Within r²SCAN+rVV10, KAu₃SeS (P3m1) is found to have a Bader partial charge averaged over K sites of 0.86 e, a Bader partial charge averaged over Au sites of -0.01 e, a Bader partial charge averaged over Se sites of -0.33 e and a Bader partial charge averaged over S sites of -0.48 e.